{"compound": "AsBaCaIn2P", "space_group": "C2/m, no. 12", "method": "r²SCAN", "average distance from the In site to its 3 nearest neighbors [Å]": 2.766}